Task: estimate the r2SCAN+rVV10 result for the 119Sn Mössbauer spectrum of K3SnTe3 (space group P21/c).
Answer: isomer shift (IS) at the Sn site relative to CaSnO3 or SnO2 1.86 mm/s, Sn quadrupole splitting 0.41 mm/s, Vzz(Sn) -4.93 ×10²¹ V/m² and asymmetry parameter of the electric field gradient at Sn 0.18

Task: estimate the r2SCAN result for the 119Sn Mössbauer parameters of Ag3 Ca3 Sn1 (space group C2/m, #12).
Answer: isomer shift (IS) at the Sn site relative to CaSnO3 or SnO2 1.94 mm/s, Sn quadrupole splitting -0.66 mm/s, Vzz(Sn) 7.77 ×10²¹ V/m² and asymmetry parameter of the electric field gradient at Sn 0.35

Task: estimate the r2SCAN result for the 119Sn Mössbauer spectrum of MgSnF4 (space group C2/c).
Answer: isomer shift (IS) at the Sn site relative to CaSnO3 or SnO2 4.68 mm/s, Sn quadrupole splitting -0.57 mm/s, Vzz(Sn) 6.42 ×10²¹ V/m² and asymmetry parameter of the electric field gradient at Sn 0.70

Q: What does r2SCAN give for the 119Sn Mössbauer parameters of Ba2 Mg1 Sn6 (space group P-3m1, #164)?
A: The isomer shift (IS) at the Sn site relative to CaSnO3 or SnO2 is 2.35 mm/s, the Sn quadrupole splitting is 1.10 mm/s, the Vzz(Sn) is -11.6 ×10²¹ V/m² and the asymmetry parameter of the electric field gradient at Sn is 0.96.

Q: What does r2SCAN give for the 119Sn Mössbauer parameters of Ag1 Pd4 Sn1 (space group C2/m, #12)?
A: The isomer shift (IS) at the Sn site relative to CaSnO3 or SnO2 is 1.53 mm/s, the Sn quadrupole splitting is -0.43 mm/s, the Vzz(Sn) is 5.24 ×10²¹ V/m² and the asymmetry parameter of the electric field gradient at Sn is 0.09.

Q: What does r2SCAN give for the 119Sn Mössbauer parameters of Au14 Mg1 Sn1 (space group Amm2, #38)?
A: The isomer shift (IS) at the Sn site relative to CaSnO3 or SnO2 is 2.03 mm/s, the Sn quadrupole splitting is 0.67 mm/s, the Vzz(Sn) is -8.03 ×10²¹ V/m² and the asymmetry parameter of the electric field gradient at Sn is 0.01.

Q: What does r2SCAN give for the 119Sn Mössbauer parameters of Ca1 Fe1 La1 O6 Sn1 (space group Pc, #7)?
A: The isomer shift (IS) at the Sn site relative to CaSnO3 or SnO2 is 0.18 mm/s, the Sn quadrupole splitting is -0.12 mm/s, the Vzz(Sn) is 1.30 ×10²¹ V/m² and the asymmetry parameter of the electric field gradient at Sn is 0.91.

Q: What does r2SCAN give for the 119Sn Mössbauer parameters of B1 Hf2 Sn1 (space group R-3m, #166)?
A: The isomer shift (IS) at the Sn site relative to CaSnO3 or SnO2 is 2.08 mm/s, the Sn quadrupole splitting is 2.76 mm/s, the Vzz(Sn) is -33.3 ×10²¹ V/m² and the asymmetry parameter of the electric field gradient at Sn is 0.00.

Task: estimate the r2SCAN+rVV10 result for the 119Sn Mössbauer spectrum of chalcopyrite CdSnAs2 (space group I-42d).
Answer: isomer shift (IS) at the Sn site relative to CaSnO3 or SnO2 1.80 mm/s, Sn quadrupole splitting 0.00 mm/s, Vzz(Sn) 0.049 ×10²¹ V/m² and asymmetry parameter of the electric field gradient at Sn 0.00

Task: estimate the r2SCAN result for the 119Sn Mössbauer spectrum of V2Ni9Sn (space group P4/mmm).
Answer: isomer shift (IS) at the Sn site relative to CaSnO3 or SnO2 1.35 mm/s, Sn quadrupole splitting -0.15 mm/s, Vzz(Sn) 1.86 ×10²¹ V/m² and asymmetry parameter of the electric field gradient at Sn 0.00

Task: estimate the r2SCAN result for the 119Sn Mössbauer parameters of In2 Sn1 Y1 (space group P4/mmm, #123).
Answer: isomer shift (IS) at the Sn site relative to CaSnO3 or SnO2 2.36 mm/s, Sn quadrupole splitting -1.76 mm/s, Vzz(Sn) 21.3 ×10²¹ V/m² and asymmetry parameter of the electric field gradient at Sn 0.00

Q: What does r2SCAN give for the 119Sn Mössbauer parameters of Ru5 Sc6 Sn1 (space group Immm, #71)?
A: The isomer shift (IS) at the Sn site relative to CaSnO3 or SnO2 is 1.73 mm/s, the Sn quadrupole splitting is -0.33 mm/s, the Vzz(Sn) is 3.96 ×10²¹ V/m² and the asymmetry parameter of the electric field gradient at Sn is 0.30.

Task: estimate the r2SCAN result for the 119Sn Mössbauer parameters of B1 Hf1 Nb1 Sn1 (space group P-3m1, #164).
Answer: isomer shift (IS) at the Sn site relative to CaSnO3 or SnO2 2.03 mm/s, Sn quadrupole splitting 2.50 mm/s, Vzz(Sn) -30.1 ×10²¹ V/m² and asymmetry parameter of the electric field gradient at Sn 0.00

Task: estimate the r2SCAN+rVV10 result for the 119Sn Mössbauer parameters of As2 Bi1 Sn1 (space group R-3m, #166).
Answer: isomer shift (IS) at the Sn site relative to CaSnO3 or SnO2 2.49 mm/s, Sn quadrupole splitting -0.06 mm/s, Vzz(Sn) 0.78 ×10²¹ V/m² and asymmetry parameter of the electric field gradient at Sn 0.00

Q: What does r2SCAN give for the 119Sn Mössbauer parameters of Pt9 Sn2 V1 (space group P4/mmm, #123)?
A: The isomer shift (IS) at the Sn site relative to CaSnO3 or SnO2 is 1.40 mm/s, the Sn quadrupole splitting is -0.12 mm/s, the Vzz(Sn) is 1.50 ×10²¹ V/m² and the asymmetry parameter of the electric field gradient at Sn is 0.00.

Q: What does r2SCAN give for the 119Sn Mössbauer parameters of Gd1 Li1 Pd1 Sn1 (space group F-43m, #216)?
A: The isomer shift (IS) at the Sn site relative to CaSnO3 or SnO2 is 1.55 mm/s, the Sn quadrupole splitting is 0.01 mm/s, the Vzz(Sn) is -0.067 ×10²¹ V/m² and the asymmetry parameter of the electric field gradient at Sn is 0.00.